First-principles data

Ba2SrCaSe4 in #10, n-type conduction; r2SCAN+SOC; highest power factor over relaxation time (300 K): 9.9 ×10¹⁰ W/(m K² s); highest power factor over relaxation time (600 K): 28 ×10¹⁰ W/(m K² s); highest power factor over relaxation time (900 K): 52 ×10¹⁰ W/(m K² s)